DFT results

- La2NiCu in P4/mmm: SevenNet-0 (machine-learned potential) (remark: without LO-TO splitting) highest-frequency Γ mode without LO–TO splitting 91 cm⁻¹
- NiPtZn10 in Imm2: PET-OMat-S (machine-learned potential) (remark: without LO-TO splitting) highest-frequency Γ mode without LO–TO splitting 220 cm⁻¹
- cubic TiAl3, uniaxial strain ε = -2% along [110]: r2SCAN (remark: without LO-TO splitting) highest-frequency Γ mode without LO–TO splitting 377 cm⁻¹
- LaAlSe3 in R-3c: MACE-MPA-0+D3(BJ) (machine-learned potential) (remark: without LO-TO splitting) highest-frequency Γ mode without LO–TO splitting 283 cm⁻¹